Simulation summary

We ran GGA-PBEsol on a molybdenum substitutional on titanium in TiHfCN [I$\bar{4}$m2] (1-in-8 replacement) and found that its substitutional energy is 2.22 eV.

We ran PET-OMAD-S (machine-learned potential) on a molybdenum substitutional on tantalum in HfTaV$_{4}$ [F$\bar{4}$3m] (1-in-4 replacement) and found that its substitutional energy is 0.11 eV.

We ran r²SCAN on a sulfur substitutional on nitrogen (site 2 of 2) in YSc$_{2}$N$_{3}$ [C2/m] (1-in-15 replacement) (remark: doubtful: it includes the strain energy of another functional's geometry) and found that its substitutional energy is 0.59 eV.

When Ta substituting for Ti (site 1 of 2) in TiSiC2 [P3m1] (1 in 8) is calculated with GGA-PBEsol (remark: doubtful: it includes the strain energy of another functional's geometry), the substitutional energy is 0.55 eV.

When a tellurium substitutional on selenium (site 2 of 3) in SnSSe [P3m1] (1-in-12 replacement) is calculated with PBEsol+D3(BJ) (remark: doubtful: it includes the strain energy of another functional's geometry), the substitutional energy is 0.66 eV.

When a sulfur substitutional on tellurium in ordered ZnTe$_{0.25}$Se$_{0.75}$ [P$\bar{4}$3m] (1-in-4 replacement) is calculated with SevenNet-l3i5 (machine-learned potential), the substitutional energy is -0.70 eV.

We ran PW91 on an indium substitutional on titanium in BaSrTiSnO$_{6}$ [I$\bar{4}$] (1-in-4 replacement) (remark: doubtful: it includes the strain energy of another functional's geometry) and found that its substitutional energy is 7.30 eV.

We ran r²SCAN+rVV10 on a molybdenum substitutional on tungsten in TiW$_{2}$CN$_{2}$ [P$\bar{6}$m2] (1-in-8 replacement) and found that its substitutional energy is -0.04 eV.

We ran LAK on an antimony substitutional on carbon in SnCSi$_{6}$ [R3m] (1-in-4 replacement) (remark: doubtful: it includes the strain energy of another functional's geometry) and found that its substitutional energy is -1.41 eV.

When a gold substitutional on lead in Ca$_{3}$PbF$_{8}$ [P4/mmm] (1-in-4 replacement) is calculated with SevenNet-0 (machine-learned potential), the substitutional energy is 4.79 eV.

When a fluorine substitutional on carbon in ordered Hf$_{0.5}$Zr$_{0.5}$C [R$\bar{3}$m] (1-in-14 replacement) is calculated with GGA-PBEsol, the substitutional energy is -3.01 eV.

When a lead substitutional on gallium in Ga$_{4}$AsN$_{3}$ [P$\bar{4}$3m] (1-in-16 replacement) is calculated with PET-OMAD-S+D3(BJ) (machine-learned potential), the substitutional energy is 2.43 eV.